DFT results

[LAK with a full core hole on r2SCAN geometries] amorphous InGaZnO4 (cooled at 270 K/ps), O atom (neighbours Ga at 1.86 Å (which has 4 O), In at 2.10 Å (5 O), In at 2.15 Å (5 O)), defect-free, quenched sample 1, 1 eV broadening, energy scale calibrated to ZnO's measured peak (remark: such values missed their lab check; a learned potential made the glass): O K-edge XANES onset energy at σ = 0.25 Mb = 531.62 eV, O K-edge XAS centroid (528–548 eV) = 538.21 eV, energy position of peak 1 of 4 in the O K-edge X-ray absorption near-edge structure = 533.1 eV, O K-edge photoabsorption peak location (no. 2 of 4) = 536.8 eV, energy position of peak 3 of 4 in the O K-edge absorption spectrum = 541.1 eV, 4th peak energy in O K-XANES (of 4 peaks) = 546.6 eV